the short-circuited Ru(0001)/Pca2_1-Hf₀.₅Zr₀.₅O₂(111)/Ru(0001) heterostructure (d = 6 cation planes, ordered cation sublattice, hcp Ru strained to be commensurate with the film, one domain, abrupt junctions, P referred to cubic fluorite, added O to outermost cation ratio of 1/4 at the top junction, P↓ (away from the top)) was studied in PBEsol with a finer k-mesh on r2SCAN+rVV10 geometries (remark: not checked against measurements; includes any change in the interface's reconstruction), where its formation energy of the O-rich interface from the stoichiometric one, referenced to O₂ at 0 K without correction equals -2.22 eV per O added.